Simulation summary

Within the study of adsorption in HSE06 (starting from r2SCAN's structures), a (0 0 1)-oriented surface of ZnGaSnSb₃ (Imm2, No. 44) (remark: at this coverage) is found to have an E_ads(N) from HSE06 of 1.86 eV.
Within the study of adsorption in HSE06 (starting from r2SCAN's structures), a (0 0 1)-oriented surface of Ce₂Ni₂Rh₄B (I4/mmm, No. 139) is found to have an E_ads(N) from HSE06 of -0.11 eV, an E_ads(O) from HSE06 of -1.16 eV and an E_ads(N) − E_ads(O) (HSE06) of 1.053 eV.
A (0 0 1)-oriented surface of MgZr₂Ga₂ (P4/mbm, No. 127) was studied in the study of adsorption in HSE06 (starting from r2SCAN's structures), where its E_ads(N) from HSE06 equals -3.70 eV.